{"formula": "O10Ra4Zr3", "sg": "#139", "xc": "r2SCAN", "density ρ [g cm⁻³]": 7.97, "signed distance to the hull of all other phases (positive above) [meV atom⁻¹]": 0, "E_coh [eV atom⁻¹]": 6.42}
{"formula": "Au2S (digold sulfide)", "sg": "#224", "case": "(100)-oriented surface", "xc": "r2SCAN", "E_surf [J/m²]": 0.60}